Crystal; Space group; Case; Theory; Remark; Result
amorphous SiBCN with 8% H (modelled as Si28B24N54C8H10); -; reaction B-C + NH3 → B-NH2 + H-C of one molecule with one B-C bond, at one 1.72 Å bond picked for a low transition state, with the attacked B bonded to 1 N and 2 C, and the leaving C to 4 B at angles of 87°, 109° and 119° to the bond; transition-state theory on r2SCAN+rVV10; "not checked against measurements; the glass is a bond-switching model; no tunnelling or back reaction"; "log₁₀ A (pre-exponential factor A in s⁻¹, with zero-point correction, 25 °C) 14.9; log₁₀ A (pre-exponential factor A in s⁻¹, with zero-point correction, 400 °C) 13.9; log₁₀ A (pre-exponential factor A in s⁻¹, with zero-point correction, 900 °C) 13.7"
isolated Hf⁰–Re⁰ atom pair; -; zero of energy at infinitely separated atoms, lowest electronic state obtained; scalar-relativistic PBE0; not checked against measurements; "pair potential V(r) at r = 0.45 Å 7145.4 eV; pair potential V(r) at r = 0.5 Å 5020.7 eV; pair potential V(r) at r = 0.6 Å 2543.6 eV; pair potential V(r) at r = 0.7 Å 1363.0 eV; pair potential V(r) at r = 0.8 Å 765.9 eV; pair potential V(r) at r = 0.9 Å 441.1 eV"
gaseous GaMe2(nPr); -; -; PBE0-D3(BJ); -; "magnitude of the dipole moment 0.20 D; highest occupied molecular orbital (HOMO) energy -6.99 eV; calculated E_gap (HOMO-LUMO) 6.48 eV; E_ZPE 430.8 kJ mol⁻¹; standard-state entropy at 298 K 431 J/(mol K); strongest infrared absorption peak, harmonic wavenumber 776 cm-1"
polar o-HfO2 with 3.12% of the cations replaced by Mg and 1.56% of the O sites left vacant as compensation; -; single-domain (111) epitaxial film at -1% in-plane biaxial strain, single Hf31MgO63 SQS, 1 ∥ long axis, 3 ∥ polarization defined relative to the fluorite phase; LDA; not checked against measurements; effective d33 of a film clamped by its substrate, along the film normal -1.70 pm/V
GaN (gallium nitride); -; arsenic dopant on a nitrogen site (As_N), net spin moment: 1 μB for charge +1, 0 μB for charge 0; r2SCAN; "from an extrapolated curve; such barriers missed their lab check, and real ones can be far lower"; Marcus barrier height for hole trapping at the defect with charge 0 0.05 eV
the reaction CH2CHCH(CH2)O* → CH2CHCHCH2* + O* on Mo(110); -; -; harmonic transition-state theory on RPBE//rev-vdW-DF2; -; "lg(k_fwd/s⁻¹) at 200 °C 12.4; lg(k_fwd/s⁻¹) at 300 °C 12.5; lg(k_fwd/s⁻¹) at 400 °C 12.6; log10 of the reverse rate coefficient in s⁻¹ per surface site at 300 °C, for unit coverages of the reacting species -5.4"
CHNH adsorbed on the N/Ti-terminated TiN(100) surface; -; -; optB88-vdW//rev-vdW-DF2; the same calculation in rev-vdW-DF2 missed its lab check; ΔE_form with CH4, NH3 and H2 gases as the energy reference 1.68 eV
gaseous LaH(vinyl)2; -; name: hydridodivinyllanthanum; ωB97M-V//ωB97X-D3(BJ); -; "La 6s AO contribution to the excess-electron MO (optimized anion) 40 %; La 5d AO contribution to the excess-electron MO (optimized anion) 29 %; contribution from outside the free atoms' occupied shells to the extra electron's orbital in the optimised anion 26 %; root-mean-square radius of the excess electron's orbital at the optimized anion geometry 3.0 Å"
single sulfur atom on a perfect, unsupported monolayer of hexagonal BN; -; at the saddle point for passage through the sheet; r2SCAN+rVV10; "bonds of the sheet break open; within the noise"; 3rd highest harmonic vibrational frequency of the guest (sheet fixed) 26 cm-1
amorphous HfO2 with 6.7 OH per nm²; -; "N atom (bonded to 2 C and Zr; accepting an H bond from O) of intact adsorbed Zr(NMe2)4, coverage 0.84 per nm²"; r2SCAN ΔSCF on r2SCAN+rVV10 geometries; "its lab check passed, but had no case like this; one small patch, and a learned potential made the glass; at best metastable, as a reacted form is lower; a bond of the surface opens"; N 1s binding energy (referenced to the vacuum level of the adsorbate-free surface, calibrated to one measured line) 402.60 eV
thermal ALD of NiSi on Ni/Si-terminated NiSi(111) from Ni(CH2CHCH2)Cp, then SiH2Cl2; -; doses: 10 Pa for 2 s then 100 Pa for 10 s, with 5 s purges; a mean-field microkinetic model on rev-vdW-DF2 (worse than guessing on published processes); "this model missed its lab check; the model has no sink for the precursor's carbon, so any that stays limits growth; no growth of NiSi, with solid C favoured; that may be false, as this functional puts deposition too far uphill; not yet steady"; "net per-cycle Ni growth at 200 °C 0.013 atoms/nm²; net per-cycle Si growth at 200 °C 0.00 atoms/nm²; net per-cycle Ni growth at 300 °C 0.0067 atoms/nm²; net per-cycle Si growth at 300 °C 0.00 atoms/nm²; net per-cycle Ni growth at 400 °C 0.023 atoms/nm²; net per-cycle Si growth at 400 °C 0.027 atoms/nm²"
initially bare rutile TiO2(110), after adsorbing 5.2 HCl per nm²; -; reaction HCl(g) → HCl(surface, split or whole), 1.15 nm² cell; rev-vdW-DF2//r2SCAN+rVV10; "not checked against measurements; a rebuilt layer, which a real surface needn't reach; sensitive to the slab's thickness"; "mean reaction energy between zero coverage and this coverage -1.03 eV; average ΔE of reaction over the coverage range from 3.5 per nm² to the present coverage -0.79 eV"
InGaZnO4 (IGZO); P2/m; complex of a zinc antisite on the gallium site and a tin dopant on a gallium site (Zn_Ga–Sn_Ga), Ga and Zn ordered in rows, charge 0, atom: Sn with 5 O at 1.96 to 2.07 Å, part of the defect; HSE06 ΔSCF on r2SCAN geometries; such values missed their lab check, which had only other elements; Sn 3d BE shift referenced to the tin-on-gallium defect with charge +1 -0.57 eV
single Co adatom on a single pseudomorphic layer of Ni on Ru(0001); -; -; RPBE; "the same calculation in r2SCAN+rVV10 missed its lab check on metal adatoms; it's partly embedded in the top layer; the added element's arrangement is assumed"; E_ad, free-atom reference (negative for exothermic adsorption) -3.134 eV
isolated S⁰–Ti⁰ atom pair; -; zero of energy at infinitely separated atoms, lowest electronic state obtained; scalar-relativistic r2SCAN; "not checked against measurements; r2SCAN's free Ti atom has a configuration that isn't the lowest in CCSD(T)"; "pair potential V(r) at r = 0.8 Å 186.6 eV; pair potential V(r) at r = 0.9 Å 113.2 eV; pair potential V(r) at r = 1 Å 69.44 eV; pair potential V(r) at r = 1.1 Å 43.93 eV; pair potential V(r) at r = 1.2 Å 27.97 eV; pair potential V(r) at r = 1.3 Å 17.27 eV"
Pd3Tl2Se2; R-3m; r2SCAN structure; r2SCAN; -; average Fermi velocity 4.21 ×10⁵ m/s